Formula & Case & Theory & Remark & Quadrupole coupling C_Q of ⁷¹Ga [MHz] & Field-gradient asymmetry η \\
\hline
InGaZnO₄ quenched into the amorphous state at 3 K ps⁻¹ & Ga atom (bonded to 4 O; to 5 O without the defect; 2.70 Å from the defect) at an O vacancy (charge +2; the missing O was bonded to 1 In, 1 Ga and 2 Zn; nearest metals Zn at 1.8 Å, Zn at 1.8 Å, Ga at 2.7 Å, In at 3.0 Å and Zn at 3.0 Å) & r²SCAN & such values missed their lab check; a learned potential made the glass; includes a lasting rearrangement of the glass & 16.1 & 0.35 \\